Calculated properties

amorphous SiO$_{2}$ surface bearing 4.1 OH groups per nm², trimethylindium adsorbed on a full inhibitor layer of (dimethylamino)trimethylsilane (bound by SiMe3(NMe2) + H* → SiC3H9* + C2H7N; 2.8 per nm²), less one molecule per cell,, simulation cell cross-section 1.45 nm² by transition-state theory on r2SCAN+rVV10 (remark: not checked against measurements; one patch of a glass that a learned potential made; the slab has a lower form; with estimated vibrations) -> activation energy for molecular desorption from the Arrhenius equation at 250 °C 0.70 eV, log10(A$_{des}$ / s⁻¹) for molecular desorption at 250 °C 19.2, log10(k$_{des}$/s⁻¹) for molecular desorption at 150 °C 10.8, log10(k$_{des}$/s⁻¹) for molecular desorption at 250 °C 12.4